Computed values

low-density a-InGaZnO₄ model with ρ = 5.53 g·cm⁻³, O atom (neighbours Ga at 1.78 Å (which has 4 O), In at 1.98 Å (4 O); 3.89 Å from the defect) at an O vacancy (charge +2; the missing O was bonded to 3 In and 1 Zn; nearest metals In at 2.2 Å, In at 2.4 Å, In at 2.8 Å, In at 3.3 Å and Zn at 3.5 Å)
functional: r2SCAN with half a core hole
remark: such values missed their lab check; a learned potential made the glass; includes a lasting rearrangement of the glass
E_onset(with defect) − E_onset(without defect) for the same atom's O K-edge absorption: -1.17 eV
shift of the intensity-weighted mean energy of the O K-edge absorption vs. the same atom with the defect absent: -0.05 eV